According to r²SCAN, tetragonal CoIrAl2 (space group P4/mmm) (2 + 2 superlattice) has a spin polarisation of the electronic states near the Fermi level of 35.41 % and a largest single-site spin moment (m_max) of 0.540 μ_B.
At the optB86b-vdW level, inverse Heusler Mn2CoGe (remark: doubtful: the average over energy may be far from the value at the Fermi level itself, and can even change the other way) shows a spin polarisation of the electronic states near the Fermi level of 63.06 %.
According to rev-vdW-DF2, trigonal HfTiCl6 (space group P-31m) (remark: doubtful: the k-mesh, or the interpolation on it, may be too coarse) has a spin polarisation of the electronic states near the Fermi level of 49.52 % and a largest single-site spin moment (m_max) of 0.503 μ_B.
At the r²SCAN level, tetragonal Sc6Ru4FeCo (space group P4/mmm) (1 + 1 superlattice) shows a spin polarisation of the electronic states near the Fermi level of -31.41 % and a largest single-site spin moment (m_max) of 2.460 μ_B.
According to r²SCAN, orthorhombic Co2Cu3Pd3 (space group Pmmn) (2 + 2 superlattice) has a spin polarisation of the electronic states near the Fermi level of -48.21 % and a largest single-site spin moment (m_max) of 2.179 μ_B.
At the r²SCAN+rVV10 level, a free-standing 2D crystal of Mn2Ga2Se5 (remark: not the ground state; doubtful) shows a spin polarisation of the electronic states near the Fermi level of 72.34 %.
According to rev-vdW-DF2, SmOBr (space group P4/nmm) has a spin polarisation of the electronic states near the Fermi level of 99.99 % and a largest single-site spin moment (m_max) of 5.042 μ_B.
According to r²SCAN+D3(BJ), orthorhombic HfTiI5Br (space group Amm2) (2 + 2 superlattice) (remark: doubtful: the k-mesh, or the interpolation on it, may be too coarse) has a spin polarisation of the electronic states near the Fermi level of 56.27 % and a largest single-site spin moment (m_max) of 0.485 μ_B.